LiPt6Pd [P4/mmm], -2% uniaxial strain along [001] / rSCAN / density of states within about 0.2 eV of the Fermi level: 0.982 states/eV per atom
3R-WS2 [R3m], at 1.5 GPa / LDA (VWN) / calculated band gap: 0.73 eV; vs measured: WS2 (3R, R3m) at ambient pressure: optical gap 2.07 eV
ZnTe [P6₄22, No. 181] / DFT (PBEsol) / density: 6.371 g/cm³ / mean distance to the nearest neighbour: 2.664 Å / lattice constant a: 4.266 Å / lattice constant c: 9.576 Å / mean distance from the Zn site to its 2 nearest neighbours: 2.664 Å; vs measured: ZnTe (sphalerite, F-43m): density 5.668 g/cm³
Co₂NiSi₆ [P-3m1, No. 164], +2.4% uniaxial strain along [0001] / GFN1-xTB (tight binding) / energy relative to the unstrained cell: 3.108 meV/atom / uniaxial stress, positive in tension: 2.968 GPa